Simulation summary

PBEsol ΔSCF on r²SCAN+rVV10 geometries run on α-cristobalite SiO2(101) with 2.4 OSiMe3 and 2.4 OH per nm², C atom (bonded to 3 H and Al; one of 2 alike) of intact adsorbed AlMe2Cl, coverage 0.61 per nm² (remark: its lab check passed, but had no case like this; one of several forms of this termination) finished: C 1s core-level binding energy (CLBE, from the surface's pre-adsorption vacuum level, aligned to one measured peak) = 288.09 eV